DFT results

* rhombohedral ordered MoSe$_{1.75}$S$_{0.25}$ [R3m, no. 160], sheet, layer count 2: r2SCAN+D3(BJ) (remark: doubtful) IP 5.2 eV
* hexagonal MoSeTe [P6$_3$mc, no. 186], sheet, 1L: HSE (remark: doubtful) IP 5.1 eV
* MgTiNi2Bi2 [R3m], (11-20) surface, 8.6 Å film: GGA-PBE IP 3.8 eV
* (11$\bar{2}$0)-oriented rhombohedral sodium tantalate surface [R3c, no. 161], 5.5 Å thin film: GGA-PBEsol IP 5.8 eV
* (110)-oriented monoclinic LiAsSe$_2$ surface [C2/m, no. 12], 16.2 Å thin film: r²SCAN (remark: doubtful: the cells may differ in a second way, such as a distortion that only some of them made, so their differences needn't come from the stated change) IP 5.3 eV
* (11$\bar{2}$0)-oriented wurtzite aluminum phosphide surface [P6$_3$mc, no. 186], 11.7 Å thin film: PBEsol+D3(BJ) IP 5.8 eV
* (110)-oriented tetragonal NaAgCl$_2$ surface [P4/mmm, no. 123], 5.5 Å thin film: HSE06@PBE IP 6.5 eV
* CdCl2 [P-4m2], sheet, 2 layers: DFT-LDA IP 8.0 eV